Computed values

Within r2SCAN meta-GGA, tetragonal YGaSn2 in I4/mmm is found to have a DOS at EF with SOC of 0.29 per eV per atom.

rhombohedral La4RhAgAu2 in R-3m was studied in r2SCAN meta-GGA, where its DOS at EF with SOC equals 0.83 per eV per atom.